Calculated properties

At the r2SCAN meta-GGA level, WAl in Pmma shows a DOS within ~0.2 eV of EF of 0.442 states/eV per atom, an average band velocity magnitude at EF of 6.051 10⁵ m/s, a Drude ħω_p (rms average over x, y and z) of 6.075 eV and a direction-averaged resistivity scaling figure of merit (ρ0λ) of 9.643 10⁻¹⁶ Ω m².